DFT results

Te3SeO8 (001) [P-1] with a Ti (10-11) [P63/mmc] overlayer; r2SCAN+rVV10; shortest distance across 1.85 Å; interface dipole 0.203 eV
AlGaN2 (010) [Pmc21] [wurtzite (10-10)] with a Ti3AlC2 (0001) [P63/mmc] overlayer, fit 4; r2SCAN+rVV10; shortest distance across 2.10 Å; interface dipole 0.686 eV
MgSb2O6 (100) [P42/mnm] with an In (110) [I4/mmm] overlayer, fit 2; r2SCAN+rVV10; shortest distance across 2.19 Å; interface dipole -2.25 eV
AgAlO2 (10-10) [P63/mmc] with a PdCoO2 (01-12) [R-3m] overlayer; r2SCAN+rVV10; shortest distance across 1.84 Å; interface dipole 0.211 eV
ZnSb2O6 (100) [P42/mnm] with a Co2Si (001) [Pnma] overlayer; r2SCAN+rVV10; shortest distance across 1.67 Å; interface dipole -1.23 eV
Na2Te (110) [Fm-3m] with an Au (110) [Fm-3m] overlayer, fit 4; r2SCAN+rVV10; shortest distance across 2.80 Å; interface dipole 1.67 eV
ZnSb2O6 (100) [P42/mnm] with a MoC (10-10) [P-6m2] overlayer; r2SCAN+rVV10; shortest distance across 1.28 Å; interface dipole -1.09 eV
MgO (100) [Fm-3m] with a LuRh2 (110) [Fd-3m] overlayer; r2SCAN+rVV10; shortest distance across 2.22 Å; interface dipole 1.95 eV
P4/mmm MnIr(110) on Fd-3m C(110); r2SCAN+rVV10; shortest distance across 1.94 Å
ZnGa2O4 (100) [Fd-3m] with an InN (11-20) [P63mc] overlayer; r2SCAN+rVV10; shortest distance across 1.90 Å; interface dipole -1.54 eV
Al2O3 (0001) [R-3c] with a TaO2 (101) [P42/mnm] overlayer, fit 4; r2SCAN+rVV10; shortest distance across 1.78 Å; interface dipole 1.02 eV
Bi4Ge3O12 (110) [I-43d] with a NiSi2 (110) [Fm-3m] overlayer; r2SCAN+rVV10; shortest distance across 1.67 Å; interface dipole -0.0325 eV